B2 ruthenium aluminide, +1.5% [001]/[110] shear strain | optB88-vdW | lowest q = 0 optical phonon frequency ν_opt (minus sign if imaginary): 284.1 1/cm
tetragonal Rb2NaZnF6 in I4/mmm, at the lattice parameters of K2NaZnF6 | PET-MAD-S 1.6 (machine-learned potential) | lowest q = 0 optical phonon frequency ν_opt (minus sign if imaginary): 101.5 1/cm
L10 CoPt, +2.4% axial strain along [110] at fixed cross-section | MEAM (force field) | lowest q = 0 optical phonon frequency ν_opt (minus sign if imaginary): 164.5 1/cm
tetragonal Al3BN2P2 in P-4m2 | PBEsol | lowest q = 0 optical phonon frequency ν_opt (minus sign if imaginary): 159.3 1/cm
hexagonal SnMoS2Se2 in P-6m2 | LDA | lowest q = 0 optical phonon frequency ν_opt (minus sign if imaginary): 25.79 1/cm
δ-AuSn in P6_3/mmc, -1% axial strain in the [0001] direction | HSE12 | lowest q = 0 optical phonon frequency ν_opt (minus sign if imaginary): 51.82 1/cm
Ba2Rh2Ga in R-3m | PBEsol | lowest q = 0 optical phonon frequency ν_opt (minus sign if imaginary): 31.94 1/cm
orthorhombic Ga4P3Sb in Amm2, at the lattice parameters of In4P3Sb | r2SCAN | lowest q = 0 optical phonon frequency ν_opt (minus sign if imaginary): 67.19 1/cm
La2Ni2AlSi in P4mm | HSE06 | lowest q = 0 optical phonon frequency ν_opt (minus sign if imaginary): 76.93 1/cm
rhombohedral ZnPbF6 in R-3, +1% axial strain in the [1-100] direction | PBE0+SOC | lowest q = 0 optical phonon frequency ν_opt (minus sign if imaginary): 86.36 1/cm
rhombohedral AlB4As5 in R3m | PBEsol | lowest q = 0 optical phonon frequency ν_opt (minus sign if imaginary): 61.58 1/cm
orthorhombic Y4SbS3 in Cmmm | PBEsol | lowest q = 0 optical phonon frequency ν_opt (minus sign if imaginary): 86.26 1/cm | λ: 0.420 | electron mean free path at 300 K: 5.412 nm
MoSi2-type AlAu2 in I4/mmm | HISS | lowest q = 0 optical phonon frequency ν_opt (minus sign if imaginary): 90.54 1/cm
ScAgCuIn in F-43m | LDA | lowest q = 0 optical phonon frequency ν_opt (minus sign if imaginary): 109.6 1/cm
wurtzite beryllium sulfide in P6_3mc, under 3 GPa pressure | r2SCAN | lowest q = 0 optical phonon frequency ν_opt (minus sign if imaginary): 164.5 1/cm | average lattice thermal conductivity at 300 K: 149.9 W/m·K | 300 K lattice thermal conductivity (LTC) transverse to the c axis: 152.2 W/m·K | lattice thermal conductivity κL along c at 300 K: 145.5 W/m·K | directionally averaged lattice thermal conductivity at 300 K without isotope scattering: 162.0 W/m·K
rhombohedral InWN3 in R3c, at the lattice parameters of YWN3 | r2SCAN | lowest q = 0 optical phonon frequency ν_opt (minus sign if imaginary): 117.9 1/cm | average ε∞: 10.81 | directionally averaged long-wavelength refractive index: 3.288 | optical anisotropy Δn (ne − no): -0.706
arsenopyrite-type iridium pernitride | SevenNet-l3i5 (machine-learned potential) | lowest q = 0 optical phonon frequency ν_opt (minus sign if imaginary): 116.3 1/cm
tetragonal Pt2AgAu5 in I4/mmm, -1% axial strain in the [110] direction | EAM (force field) | lowest q = 0 optical phonon frequency ν_opt (minus sign if imaginary): 47.81 1/cm
monoclinic SnTaNbO6 in Cm, under biaxial strain of +1% in the (001) plane | SevenNet-l3i5 (machine-learned potential) | lowest q = 0 optical phonon frequency ν_opt (minus sign if imaginary): -81.67 1/cm
orthorhombic W2PtRu in Amm2 | PBEsol | lowest q = 0 optical phonon frequency ν_opt (minus sign if imaginary): 67.58 1/cm | λ: 0.669 | electron mean free path at 300 K: 2.881 nm
orthorhombic V6Pd2CuAu in Amm2, -2% axial strain in the [001] direction | PBEsol | lowest q = 0 optical phonon frequency ν_opt (minus sign if imaginary): 66.32 1/cm
InAl5As3Sb3 in P3m1 | PET-OMAD-S (machine-learned potential) | lowest q = 0 optical phonon frequency ν_opt (minus sign if imaginary): 31.75 1/cm | average lattice thermal conductivity at 300 K: 17.61 W/m·K | 300 K lattice thermal conductivity (LTC) transverse to the c axis: 20.31 W/m·K | lattice thermal conductivity κL along c at 300 K: 12.21 W/m·K | directionally averaged lattice thermal conductivity at 300 K without isotope scattering: 17.77 W/m·K
orthorhombic InAsO4 (indium arsenate) in Cmmm | LDA | lowest q = 0 optical phonon frequency ν_opt (minus sign if imaginary): 63.00 1/cm
monoclinic LiCuGa2Se2S2 in C2, under biaxial strain of +1.2% in the (010) plane | HSE06 | lowest q = 0 optical phonon frequency ν_opt (minus sign if imaginary): 74.06 1/cm